Simulation summary

[r2SCAN+rVV10 shifted to the HSE06 gap] Rb2OsBr2Cl4 [Fmmm]: refractive index n (λ → ∞) = 1.96, high-frequency dielectric constant = 3.84, index of refraction at 589 nm = 2.10, birefringence Δn at long wavelengths = 0.111, refractive-index anisotropy at 589 nm = 0.218, optical absorption edge at 1 μm⁻¹ (direct transitions only) = 2.68 eV
[r2SCAN shifted to the HSE06 gap] Ag1 Au1 F6 Pt1 [P-31c, trigonal]: refractive index n (λ → ∞) = 1.99, high-frequency dielectric constant = 3.95, index of refraction at 589 nm = 2.13, birefringence Δn at long wavelengths = 0.119, refractive-index anisotropy at 589 nm = 0.147, optical absorption edge at 1 μm⁻¹ (direct transitions only) = 3.08 eV
[r2SCAN+rVV10 shifted to the HSE06 gap] Ba1 Br6 Na4 [Cmcm, orthorhombic]: refractive index n (λ → ∞) = 1.74, high-frequency dielectric constant = 3.02, index of refraction at 589 nm = 1.77, birefringence Δn at long wavelengths = 0.016, refractive-index anisotropy at 589 nm = 0.017, Abbe's number = 36
[r2SCAN shifted to the HSE06 gap] LiNiN [Pmc21]: refractive index n (λ → ∞) = 3.40, high-frequency dielectric constant = 11.5, index of refraction at 589 nm = 4.44, birefringence Δn at long wavelengths = 2.410, refractive-index anisotropy at 589 nm = 3.546, optical absorption edge at 1 μm⁻¹ (direct transitions only) = 2.46 eV
[r2SCAN shifted to the HSE06 gap] Sr6ZnNb2O12 [C2/m]: refractive index n (λ → ∞) = 1.98, high-frequency dielectric constant = 3.91, index of refraction at 589 nm = 2.02, birefringence Δn at long wavelengths = 0.014, refractive-index anisotropy at 589 nm = 0.016, Abbe's number = 31
[r2SCAN+rVV10 shifted to the HSE06 gap] Ce1 Er1 K2 Se4 [P2/m, monoclinic]: refractive index n (λ → ∞) = 2.10, high-frequency dielectric constant = 4.40, index of refraction at 589 nm = 2.17, birefringence Δn at long wavelengths = 0.105, refractive-index anisotropy at 589 nm = 0.125, Abbe's number = 21
[r2SCAN shifted to the HSE06 gap] Na6PbO5 [I4mm]: refractive index n (λ → ∞) = 1.80, high-frequency dielectric constant = 3.24, index of refraction at 589 nm = 1.88, birefringence Δn at long wavelengths = 0.035, refractive-index anisotropy at 589 nm = 0.037, optical absorption edge at 1 μm⁻¹ (direct transitions only) = 3.13 eV
[r2SCAN+rVV10 shifted to the HSE06 gap] Cs3TlCa2Br9 [P-3m1]: refractive index n (λ → ∞) = 2.00, high-frequency dielectric constant = 4.00, index of refraction at 589 nm = 2.00, birefringence Δn at long wavelengths = 0.278, refractive-index anisotropy at 589 nm = 0.074, optical absorption edge at 1 μm⁻¹ (direct transitions only) = 0.85 eV
[r2SCAN shifted to the HSE06 gap] Ni3V2Se8 [Pbam]: refractive index n (λ → ∞) = 4.32, high-frequency dielectric constant = 18.6, index of refraction at 589 nm = 3.80, birefringence Δn at long wavelengths = 0.119, refractive-index anisotropy at 589 nm = 0.978, optical absorption edge at 1 μm⁻¹ (direct transitions only) = 0.82 eV
[r2SCAN+rVV10 shifted to the HSE06 gap] CsAsCl6 [C2/c]: refractive index n (λ → ∞) = 1.88, high-frequency dielectric constant = 3.54, index of refraction at 589 nm = 1.97, birefringence Δn at long wavelengths = 0.015, refractive-index anisotropy at 589 nm = 0.028, optical absorption edge at 1 μm⁻¹ (direct transitions only) = 2.78 eV
[r2SCAN shifted to the HSE06 gap] Ag1 Mg1 O4 P1 [I-4, tetragonal]: refractive index n (λ → ∞) = 1.61, high-frequency dielectric constant = 2.58, index of refraction at 589 nm = 1.62, birefringence Δn at long wavelengths = 0.002, refractive-index anisotropy at 589 nm = 0.002, Abbe's number = 59
[r2SCAN+U shifted to the HSE06 gap] La1 Mn2 O12 Sr3 Ti2 [P1, triclinic]: refractive index n (λ → ∞) = 2.36, high-frequency dielectric constant = 5.57, index of refraction at 589 nm = 2.67, birefringence Δn at long wavelengths = 0.206, refractive-index anisotropy at 589 nm = 0.691, optical absorption edge at 1 μm⁻¹ (direct transitions only) = 2.19 eV
[r2SCAN+rVV10 shifted to the HSE06 gap] C10H18Cl3EuN2O5 [P-1, triclinic]: refractive index n (λ → ∞) = 1.71, high-frequency dielectric constant = 2.92, index of refraction at 589 nm = 1.80, birefringence Δn at long wavelengths = 0.221, refractive-index anisotropy at 589 nm = 0.205, optical absorption edge at 1 μm⁻¹ (direct transitions only) = 2.06 eV
[r2SCAN+rVV10 shifted to the HSE06 gap] C22H16N2 [P-1, triclinic]: refractive index n (λ → ∞) = 1.91, high-frequency dielectric constant = 3.65, index of refraction at 589 nm = 2.02, birefringence Δn at long wavelengths = 0.762, refractive-index anisotropy at 589 nm = 0.955, optical absorption edge at 1 μm⁻¹ (direct transitions only) = 3.40 eV
[r2SCAN+rVV10 shifted to the HSE06 gap] Ba2 Ge1 O2 Te2 [P2_1/m, monoclinic]: refractive index n (λ → ∞) = 2.47, high-frequency dielectric constant = 6.08, index of refraction at 589 nm = 2.76, birefringence Δn at long wavelengths = 0.517, refractive-index anisotropy at 589 nm = 0.945, optical absorption edge at 1 μm⁻¹ (direct transitions only) = 2.44 eV
[r2SCAN shifted to the HSE06 gap] Ca1 Ga2 O4 [Pna2_1, orthorhombic]: refractive index n (λ → ∞) = 1.77, high-frequency dielectric constant = 3.12, index of refraction at 589 nm = 1.79, birefringence Δn at long wavelengths = 0.027, refractive-index anisotropy at 589 nm = 0.028, Abbe's number = 42 [experiment: Ca1 Ga2 O4 (phase not stated): refractive index = 1.751 (at 589 nm, least principal value)]
[r2SCAN+rVV10 shifted to the HSE06 gap] Po1 Rb1 S3 [P-1, triclinic]: refractive index n (λ → ∞) = 2.60, high-frequency dielectric constant = 6.74, index of refraction at 589 nm = 2.95, birefringence Δn at long wavelengths = 0.433, refractive-index anisotropy at 589 nm = 0.711, optical absorption edge at 1 μm⁻¹ (direct transitions only) = 1.93 eV
[r2SCAN+rVV10 shifted to the HSE06 gap] AuSCl [P-1]: refractive index n (λ → ∞) = 2.85, high-frequency dielectric constant = 8.14, index of refraction at 589 nm = 2.86, birefringence Δn at long wavelengths = 1.060, refractive-index anisotropy at 589 nm = 0.687, optical absorption edge at 1 μm⁻¹ (direct transitions only) = 1.32 eV
[r2SCAN shifted to the HSE06 gap] Cu3 Hf1 Li1 Se4 [P-43m, cubic]: refractive index n (λ → ∞) = 2.49, high-frequency dielectric constant = 6.19, index of refraction at 589 nm = 2.66, Abbe's number = 10, optical absorption edge at 1 μm⁻¹ (direct transitions only) = 2.90 eV, calculated absorption onset energy minus bandgap = 0.15 eV
[r2SCAN+rVV10 shifted to the HSE06 gap] Cl9 Nb3 Rb2 [C2/m, monoclinic]: refractive index n (λ → ∞) = 2.37, high-frequency dielectric constant = 5.60, index of refraction at 589 nm = 1.94, birefringence Δn at long wavelengths = 0.009, refractive-index anisotropy at 589 nm = 0.119, optical absorption edge at 1 μm⁻¹ (direct transitions only) = 1.59 eV
[r2SCAN+U shifted to the HSE06 gap] Co6 F11 O1 [Cm, monoclinic]: refractive index n (λ → ∞) = 1.68, high-frequency dielectric constant = 2.81, index of refraction at 589 nm = 1.74, birefringence Δn at long wavelengths = 0.243, refractive-index anisotropy at 589 nm = 0.355, Abbe's number = 9.2
[r2SCAN shifted to the HSE06 gap] Bi4O5F2 [P-1]: refractive index n (λ → ∞) = 2.15, high-frequency dielectric constant = 4.61, index of refraction at 589 nm = 2.23, birefringence Δn at long wavelengths = 0.168, refractive-index anisotropy at 589 nm = 0.183, Abbe's number = 19
[r2SCAN+rVV10 shifted to the HSE06 gap] Br2 H6 N2 Sr1 [C2/m, monoclinic]: refractive index n (λ → ∞) = 1.59, high-frequency dielectric constant = 2.54, index of refraction at 589 nm = 1.61, birefringence Δn at long wavelengths = 0.066, refractive-index anisotropy at 589 nm = 0.070, Abbe's number = 41
[r2SCAN+rVV10 shifted to the HSE06 gap] CuPO3 [Pbcm]: refractive index n (λ → ∞) = 1.76, high-frequency dielectric constant = 3.11, index of refraction at 589 nm = 1.80, birefringence Δn at long wavelengths = 0.107, refractive-index anisotropy at 589 nm = 0.129, Abbe's number = 30